First-principles data

According to LAK + defect scattering theory, P at an interstitial site in Cu in Fm-3m (remark: a host atom left its site as it relaxed) has a dρ_0/dc (c → 0) of 9.81 μΩ cm per at.%. At the ωB97M-V//ωB97X-D3(BJ) level, the gas-phase ion-pair formation e⁻ + HfCp2 → HfCp⁺ + Cp⁻ + e⁻ (remark: not checked against measurements; a ground state's spin is unsure; spin-contaminated) shows a thermochemical onset at 0 K of 8.70 eV. At the DFT (LDA) level, rutile TiO2 with 2 Sc for Ti and 2 interstitial Li in 8 formula units (lowest arrangement found, stress-free, space group C2, the ideal rutile cell's axes a ≤ b, single domain at 0 K and fixed strain) (remark: the same calculation in r2SCAN+rVV10 missed its lab check; the cell is polar, so this may be a frozen ferroelectric's response; undoped rutile TiO2 comes out much too soft) shows an average static permittivity ⟨εs⟩ of 55.0, a static relative permittivity along the a axis of 38.6, a static permittivity in the b direction of 46.2 and a static k value in the c direction of 80.3. According to HSE06 on r²SCAN geometries, an O atom (neighbours Zn at 1.87 Å (which has 3 O), Zn at 2.00 Å (5 O), Zn at 2.01 Å (4 O), In at 2.26 Å (6 O); 3.16 Å from the defect) at an O vacancy (charge 0; the missing O was bonded to 1 In and 3 Zn; nearest metals Zn at 1.7 Å, Zn at 1.8 Å, In at 2.0 Å, Zn at 2.4 Å and In at 3.3 Å) in amorphous oxide of In and Zn in the atomic ratio 1:3 (remark: such values missed their lab check; a learned potential made the glass) has a ¹⁷O quadrupole coupling constant (C_Q) of -2.87 MHz and an asymmetry parameter of the nuclear quadrupole interaction of 0.37. At the r²SCAN+rVV10//rev-vdW-DF2 level, Mo(c-CCHCHCHCHCH)(C6H6)* → Mo(C6H6)* + c-CCHCHCHCHCH* on Mo(110) (remark: this method puts whole depositions too far uphill) shows a ΔE_rxn (species adsorbed separately) of 0.29 eV. At the LC-ωPBE-D3(BJ)/SMD//B3LYP-D4 with no outer waters level, the aqueous conversion of [TeO(C2H4NO2)(OH)4]⁻ (octahedral, singlet, ligand bound by 1 amine N) to [TeO2(C2H4NO2)(OH)2]⁻ (octahedral, singlet, ligand bound by 1 amine N and 1 carboxyl O) (balanced by liquid water; ligand, in any protonation state: glycinate) (remark: not checked against measurements) shows a standard-state Gibbs free energy change (25 °C) of 7.8 kJ/mol. According to r²SCAN+rVV10, the reaction Hf* + 4 F* + 2 SiCl4(g) → HfF2Cl2(g) + 2 SiFCl3(g) at the added Hf atom (originally bonded to 6 F) on HfF4(100) with one added HfF4 unit (1.52 nm² cell) (remark: this method missed its lab check on which materials etch) has a ΔE_rxn per atom removed (overall reaction) of 1.40 eV. According to DFT-HSE06, Si on O's site in rhombohedral YOF in R-3m (remark: a charge may not be stable; the carriers may be the host's own; the host's gap may be too narrow) has a (3−/2−) level relative to the valence band maximum of 6.50 eV and a (3−/2−) level's depth below the conduction band minimum of 0.13 eV.